According to r²SCAN, Ti3Sn7O20 in Cmmm, no. 65 has an electronic part of the relative permittivity at the r²SCAN level of 4.77.
According to r²SCAN, N3S3F3 in R-3, no. 148 has an electronic part of the relative permittivity at the r²SCAN level of 2.63.
According to r²SCAN, Na3AlAs2 in Ibam, no. 72 has an electronic part of the relative permittivity at the r²SCAN level of 6.42.
At the r²SCAN level, In3VO7 in Cmcm, no. 63 shows an electronic part of the relative permittivity at the r²SCAN level of 6.09.
According to r²SCAN, InGeTe3 in R-3, no. 148 has an electronic part of the relative permittivity at the r²SCAN level of 10.72.
According to r²SCAN, Na2AgAlP2 in Ibam has an electronic part of the relative permittivity at the r²SCAN level of 7.56.
At the r²SCAN level, Ba3Lu2O6 in I4/mmm, no. 139 shows an electronic part of the relative permittivity at the r²SCAN level of 3.92.
According to r²SCAN, K2TiSi3O9 in P63/m, no. 176 has an electronic part of the relative permittivity at the r²SCAN level of 2.99.
According to r²SCAN, BaAg2Te2 in Pnma, no. 62 has an electronic part of the relative permittivity at the r²SCAN level of 9.10.
According to r²SCAN, LuTiO3Br in C2/m, no. 12 has an electronic part of the relative permittivity at the r²SCAN level of 4.63.
At the r²SCAN level, ordered ZnSe0.2S0.8 in R3m, no. 160 shows an electronic part of the relative permittivity at the r²SCAN level of 5.63.
According to r²SCAN, Bi2Ga4S9 in P21/m, no. 11 has an electronic part of the relative permittivity at the r²SCAN level of 8.66.